Computed values

Compound & Space group & Case & Theory & DOS within ~0.2 eV of E$_{F}$ [states/eV per atom] \\
\hline
Hf3Ta2Co2 & C2/m & at 8 GPa & AM05 & 0.780 \\
Hf$_{3}$Ru$_{4}$Zn & R$\bar{3}$m & +3% (0001) biaxial strain & WC & 0.476 \\
Pd$_{3}$Se$_{4}$ & C2/m & - & HSE & 0.340 \\
MoMnFeGa & F$\bar{4}$3m & - & HSE & 0.043 \\